First-principles data

Task: estimate the r²SCAN+rVV10 result for the (0001) surface of Bi2Se [P-3m1] (Bi termination above Bi and Se).
Answer: surface formation energy 0.26 J m⁻²

Task: estimate the r2SCAN result for the (1110) surface of Be5Te3Se2 [I-4m2] (Be5Te3Se2 termination above Be5Te3Se2).
Answer: surface formation energy 0.43 J m⁻²

Task: estimate the r²SCAN+rVV10 result for the (001) surface of Ba2ZnS3 [Pnma] (Ba termination above S).
Answer: surface formation energy 0.74 J m⁻²

Q: What does r2SCAN give for the (001) surface of YPd2O4 [I41/a] (ending in half a plane of Pd over 2 O)?
A: The surface formation energy is 1.98 J m⁻².

Task: estimate the r2SCAN result for the (101) surface of Rh2CoSn [I4/mmm] (half a plane of Co termination above Rh).
Answer: surface formation energy 1.81 J m⁻²

Q: What does r2SCAN give for the (100) surface of Ho3Al2 [P42/mnm] (ending in half a plane of Ho over 2 Al)?
A: The surface formation energy is 1.24 J m⁻².

Q: What does r²SCAN+U give for the (110) surface of BaNiO2 [Cmcm] (Ba termination above O)?
A: The surface formation energy is 0.76 J m⁻².

Q: What does r2SCAN give for the (100) surface of BaMg2InSn [P4/nmm] (BaMg2InSn termination above BaMg2InSn)?
A: The surface formation energy is 0.72 J m⁻².

Task: estimate the r2SCAN result for the (110) surface of ZnSe [Fm-3m] (ending in ZnSe over ZnSe).
Answer: surface formation energy 0.50 J m⁻²
When ZnSe (F-43m) is measured, the surface energy is 0.6 J/m² ((110) face, fracture energy, fracture experiments).

Q: What does r2SCAN give for the (101) surface of KCuAlF6 [Pnma] (F termination above Cu and K)?
A: The surface formation energy is 0.51 J m⁻².

Task: estimate the r2SCAN result for the (110) surface of C15 SrAl2 (half a plane of Al termination above SrAl).
Answer: surface formation energy 0.88 J m⁻²

Task: estimate the r2SCAN result for the (110) surface of Ba4Sn2O [P2_1/m] (Ba termination above Ba and Sn).
Answer: surface formation energy 0.38 J m⁻²

Q: What does r2SCAN give for the (101) surface of LaRu2Si2 [I4/mmm] (half a plane of La termination above Ru)?
A: The surface formation energy is 2.19 J m⁻².

Task: estimate the r2SCAN result for the (101) surface of Zn2MoO4(SeO3) [P2_1] (O termination above O, Se (out of MoOSe), MoO (out of MoOSe), 2 O, ZnO2 and Zn).
Answer: surface formation energy 0.50 J m⁻²

Task: estimate the r²SCAN+rVV10 result for the (001) surface of ZnN4H8Te [P2_1] (H termination above H (out of HTe), NH (out of N2H3), N, half a plane of H, NH2 (out of N2H3), H, Te (out of HTe) and Zn).
Answer: surface formation energy 0.32 J m⁻²

Task: estimate the r²SCAN+U result for the (010) surface of FeNbO4 (iron orthoniobate) [C2/m] (FeNbO4 termination above FeNbO4).
Answer: surface formation energy 0.92 J m⁻²